First-principles data

compound  symmetry  case  theory  remark  result
InAl3P4  P-43m  interstitial Ta, an ordered alloy, in the growth that favours it most, with chemical potentials relative to the elements of -1.29 eV for Ta  r2SCAN with HSE06 band edges  a lower state may be missing; not checked against measurements  charge-state +2 formation energy (EF at the VB maximum) 2.47 eV; charge-state +1 formation energy (EF at the VB maximum) 3.73 eV; charge-state 0 formation energy (EF at the VB maximum) 5.53 eV; charge-state -1 formation energy (EF at the VB maximum) 7.83 eV; formation energy (EF = Eg/2) 4.87 eV
rhombohedral Bi2Te3  R-3m  interstitial Mo, in the growth that favours it most, with chemical potentials relative to the elements of -0.08 eV for Mo  r2SCAN+rVV10 with HSE06 band edges  a lower state may be missing; not checked against measurements  charge-state +3 formation energy (EF at the VB maximum) 0.39 eV; charge-state +2 formation energy (EF at the VB maximum) 1.20 eV; charge-state +1 formation energy (EF at the VB maximum) 1.93 eV; charge-state -2 formation energy (EF at the VB maximum) 5.00 eV; formation energy (EF = Eg/2) 1.66 eV
stibnite antimony(III) sulfide  Pnma, No. 62  Sn-for-S substitution, Wyckoff 4c, CN = 3 (Sb), d_avg = 2.75 Å, growth conditions minimizing the formation energy, with μ_Sn − μ_Sn(element) = -0.51 eV and μ_S − μ_S(element) = -0.53 eV  r2SCAN+rVV10 with HSE06 band edges  not checked against measurements  charge-state -1 formation energy (EF at the VB maximum) 3.11 eV; charge-state -2 formation energy (EF at the VB maximum) 4.38 eV; formation energy (EF = Eg/2) 1.54 eV
2H-MoTe2  P63/mmc  Ag on Mo's site, in the growth that favours it most, with chemical potentials relative to the elements of -0.12 eV for Ag and -0.92 eV for Mo  r2SCAN+rVV10 with HSE06 band edges  the defect may not keep this charge in a larger cell; not checked against measurements  charge-state -3 formation energy (EF at the VB maximum) 6.01 eV; charge-state -4 formation energy (EF at the VB maximum) 7.53 eV
InAlP2  P-4m2  Cu on Al's site, in the growth that favours it most, with chemical potentials relative to the elements of -0.08 eV for Cu and -1.28 eV for Al  r2SCAN with HSE06 band edges  the defect may not keep this charge in a larger cell; not checked against measurements  charge-state +2 formation energy (EF at the VB maximum) 2.58 eV
ordered Mg0.125Zn0.875Se  F-43m, No. 216  As-for-Mg substitution, chemically ordered alloy, growth conditions giving the lowest formation energy, Δμ(As) = 0 eV, Δμ(Mg) = -2.71 eV with respect to elemental As and Mg  r2SCAN with HSE06 band edges  not checked against measurements  charge-state +2 formation energy (EF at the VB maximum) -0.18 eV; charge-state +1 formation energy (EF at the VB maximum) 0.11 eV; charge-state 0 formation energy (EF at the VB maximum) 1.97 eV; charge-state -1 formation energy (EF at the VB maximum) 4.21 eV; formation energy (EF = Eg/2) 1.36 eV
orthorhombic SBT  Cmc21, No. 36  As-for-O substitution, Wyckoff site 8b, CN = 1 (Ta), d_avg = 1.89 Å, elemental reservoirs  HSE06  not checked against measurements  charge-state +3 formation energy (EF at the VB maximum) -2.68 eV
HfZrO4  Cmmm  interstitial Pt, in the growth that favours it most, with chemical potentials relative to the elements of 0 eV for Pt  r2SCAN with HSE06 band edges  a lower state may be missing; not checked against measurements  charge-state +3 formation energy (EF at the VB maximum) -2.93 eV; charge-state +2 formation energy (EF at the VB maximum) -1.05 eV; charge-state +1 formation energy (EF at the VB maximum) 2.00 eV; charge-state 0 formation energy (EF at the VB maximum) 4.50 eV; charge-state -1 formation energy (EF at the VB maximum) 9.11 eV; charge-state -2 formation energy (EF at the VB maximum) 12.57 eV
hexagonal indium(III) nitride  -  Pd-for-In substitution, μ_Pd = -1.53 eV and μ_In = 0 eV, referenced to the elements  r2SCAN with HSE06 band edges  an unsure finite-size correction; a lower state may be missing; not checked against measurements  charge-state +3 formation energy (EF at the VB maximum) 3.92 eV; charge-state +2 formation energy (EF at the VB maximum) 4.31 eV; formation energy (EF = Eg/2) 4.94 eV
GaAlSb2  P-4m2  interstitial Ag, an ordered alloy, in the growth that favours it most, with chemical potentials relative to the elements of 0 eV for Ag  r2SCAN+rVV10 with HSE06 band edges  a lower state may be missing; not checked against measurements  charge-state +1 formation energy (EF at the VB maximum) 0.76 eV; formation energy (EF = Eg/2) 1.31 eV
cubic strontium titanium oxide  -  Li interstitial defect, at the chemical-potential limit giving the lowest formation energy, Δμ(Li) = -0.44 eV (elemental reference)  r2SCAN with HSE06 band edges  a lower state may be missing; not checked against measurements  charge-state +1 formation energy (EF at the VB maximum) -1.93 eV; formation energy (EF = Eg/2) -0.26 eV
Zn4SeS3  P-43m  As on S's site, an ordered alloy, in the growth that favours it most, with chemical potentials relative to the elements of -0.22 eV for As and -1.75 eV for S  r2SCAN with HSE06 band edges  not checked against measurements  charge-state +3 formation energy (EF at the VB maximum) 1.22 eV; charge-state +2 formation energy (EF at the VB maximum) 0.77 eV; charge-state +1 formation energy (EF at the VB maximum) 0.65 eV; charge-state -1 formation energy (EF at the VB maximum) 2.20 eV; formation energy (EF = Eg/2) 0.69 eV
HfO2  P42/nmc  Ir on Hf's site, in the growth that favours it most, with chemical potentials relative to the elements of -0.66 eV for Ir and -9.07 eV for Hf  r2SCAN with HSE06 band edges  not checked against measurements  charge-state +6 formation energy (EF at the VB maximum) -7.33 eV; charge-state +4 formation energy (EF at the VB maximum) -4.55 eV; charge-state +3 formation energy (EF at the VB maximum) -2.80 eV; charge-state +2 formation energy (EF at the VB maximum) -1.82 eV; charge-state +1 formation energy (EF at the VB maximum) 0.01 eV; charge-state 0 formation energy (EF at the VB maximum) 2.23 eV
ordered Mg0.5Zn0.5Se  P-4m2, No. 115  Si-for-Se substitution, chemically ordered alloy, growth conditions giving the lowest formation energy, Δμ(Si) = 0 eV, Δμ(Se) = -1.66 eV with respect to elemental Si and Se  r2SCAN+rVV10 with HSE06 band edges  not checked against measurements  charge-state +2 formation energy (EF at the VB maximum) 1.20 eV; charge-state +1 formation energy (EF at the VB maximum) 2.29 eV; charge-state 0 formation energy (EF at the VB maximum) 3.04 eV; charge-state -1 formation energy (EF at the VB maximum) 4.82 eV; charge-state -2 formation energy (EF at the VB maximum) 7.76 eV; formation energy (EF = Eg/2) 3.04 eV
zinc-blende CdTe  F-43m  Zr on Cd's site, in the growth that favours it most, with chemical potentials relative to the elements of -1.17 eV for Zr and 0 eV for Cd  r2SCAN+rVV10 with HSE06 band edges  not checked against measurements  charge-state +2 formation energy (EF at the VB maximum) -0.34 eV; charge-state +1 formation energy (EF at the VB maximum) 0.55 eV; charge-state 0 formation energy (EF at the VB maximum) 2.02 eV; formation energy (EF = Eg/2) 1.24 eV
galena (lead sulphide)  Fm-3m, No. 225  Be-for-Pb substitution, optimal growth conditions for doping, Be at -1.14 eV and Pb at 0 eV on a chemical-potential scale where the pure elements are 0  r2SCAN+rVV10 with HSE06 band edges  not checked against measurements  charge-state 0 formation energy (EF at the VB maximum) 1.27 eV; formation energy (EF = Eg/2) 1.27 eV
tetragonal barium titanium oxide  P4mm, No. 99  Pt-for-Ba substitution, optimal growth conditions for doping, Pt at 0 eV and Ba at -5.78 eV on a chemical-potential scale where the pure elements are 0  r2SCAN with HSE06 band edges  the perfect host is probably unstable at 0 K; not converged with the cell's size; an unsure finite-size correction; not checked against measurements  charge-state +6 formation energy (EF at the VB maximum) -3.53 eV
c-boron nitride  -  Nb-for-B substitution, optimal growth conditions for doping, Nb at -0.86 eV and B at -0.84 eV on a chemical-potential scale where the pure elements are 0  r2SCAN with HSE06 band edges  not converged with the cell's size; not checked against measurements  charge-state +1 formation energy (EF at the VB maximum) 7.22 eV; charge-state 0 formation energy (EF at the VB maximum) 10.75 eV; charge-state -1 formation energy (EF at the VB maximum) 17.01 eV; formation energy (EF = Eg/2) 10.12 eV
ordered Mg0.75Cd0.25Te  P-43m, No. 215  C-for-Mg substitution, chemically ordered alloy, growth conditions giving the lowest formation energy, Δμ(C) = 0 eV, Δμ(Mg) = -1.96 eV with respect to elemental C and Mg  r2SCAN+rVV10 with HSE06 band edges  an unsure finite-size correction; not checked against measurements  charge-state -3 formation energy (EF at the VB maximum) 12.44 eV; charge-state -4 formation energy (EF at the VB maximum) 15.83 eV
ordered In0.25Al0.75As  P-43m, No. 215  Be-for-Al substitution, chemically ordered alloy, growth conditions giving the lowest formation energy, Δμ(Be) = -0.1 eV, Δμ(Al) = -0.94 eV with respect to elemental Be and Al  r2SCAN with HSE06 band edges  not checked against measurements  charge-state -1 formation energy (EF at the VB maximum) 1.07 eV; formation energy (EF = Eg/2) -0.01 eV
ordered Ga0.875Al0.125As  F-43m, No. 216  P-for-Ga substitution, ordered alloy, lattice site 4a, coordination shell As ×4 at avg. 2.46 Å, best-case growth for forming this defect, Δμ(P) = -0.24 eV, Δμ(Ga) = -0.9 eV w.r.t. the pure elements  r2SCAN with HSE06 band edges  the defect may not keep this charge in a larger cell; not checked against measurements  charge-state -1 formation energy (EF at the VB maximum) 4.18 eV
ordered GeSe0.75S0.25  P-1, No. 2  Ru-for-Ge substitution, ordered alloy, Wyckoff 2i, coordinated by 1 S and 2 Se at an average distance of 2.53 Å, most favourable growth limit, chemical potentials relative to the elemental phases of -1.02 eV (Ru) and 0 eV (Ge)  r2SCAN+rVV10 with HSE06 band edges  not checked against measurements  charge-state +2 formation energy (EF at the VB maximum) 2.61 eV; charge-state +1 formation energy (EF at the VB maximum) 2.49 eV; charge-state 0 formation energy (EF at the VB maximum) 1.63 eV; charge-state -1 formation energy (EF at the VB maximum) 2.59 eV; charge-state -2 formation energy (EF at the VB maximum) 3.73 eV; formation energy (EF = Eg/2) 1.63 eV